formula, system, functional, remark, mean energy of the lowest minority-spin Mn d level in the conduction band (above the valence band edge) [eV], bottom of the lowest minority-spin Mn d level in the conduction band (above the valence band edge) [eV], top of the lowest minority-spin Mn d level in the conduction band (above the valence band edge) [eV], filling of the lowest minority-spin Mn d level in the conduction band [%], share on Mn of the lowest minority-spin Mn d level in the conduction band [%]
"cubic SiC (3C, F-43m) with 3.12% of the silicon atoms replaced by manganese (1.5×10²¹ cm⁻³)", "periodic dopants in charge state q = 0, undoped lattice parameters from r2SCAN, w/o SOC", HSE06 on r2SCAN geometries, not checked against measurements, 3.23, 3.23, 3.23, 0.0, 28